α-cristobalite SiO2(101) slab bearing 4.9 single silanols (≡Si-OH) per square nanometer of surface, band of the antisymmetric Si-C stretch of CH3 bonded to Si (mixed with the rock of CH3 bonded to Si; 2 modes per cell) at the reacting site before the step O-SiMe3* + AlCl3 → O-AlCl2* + SiMe3Cl (earlier: SiMe3(NMe2) binds at O-H and loses NMe2 as HNMe2), 1.6 nm² cell
functional: rev-vdW-DF2
mean length of the stretching bonds: 1.871 Å